Calculated properties

## AgSn3Se6 (space group R3)
r²SCAN+rVV10 results
mean Bader charge (Ag): 0.33 e
mean Bader charge (Sn): 1.27 e
mean Bader charge (Se): -0.69 e

## C$_{16}$H$_{26}$Co$_2$O$_4$P$_2$ (space group #2)
r²SCAN+rVV10 results
volume: 9.8 Å³ per atom

## Sr2Hf3O8 (space group C2/m)
r²SCAN results
mean Bader basin volume (Sr): 18.0 Å³
mean Bader basin volume (Hf): 10.2 Å³
mean Bader basin volume (O): 16.3 Å³

## CsAuSe$_2$S (space group #15)
r²SCAN+rVV10 shifted to the HSE06 gap results
refractive index at 589 nm (along b): 2.67
refractive index at 589 nm (at 14° from c): 2.68
refractive index at 589 nm (at 37° from a): 3.05

## Na$_3$Ce$_2$NpSe$_6$ (space group #12)
r²SCAN+rVV10 results
formation energy: -1.88 eV per atom

## Ho$_2$Fe$_{17}$C$_3$ (space group #166)
r²SCAN results
mean Bader charge (Ho): 1.69 e
mean Bader charge (Fe): 0.05 e
mean Bader charge (C): -1.43 e

## Li$_3$WF$_7$ (space group #160)
r²SCAN+U results
hole mass (in the ab plane): 34 m_e
hole mass (along c): 46 m_e

## C$_{12}$H$_{16}$CaN$_{12}$O$_{16}$Rb$_2$ (space group #12)
r²SCAN+rVV10 results
volume: 10.1 Å³ per atom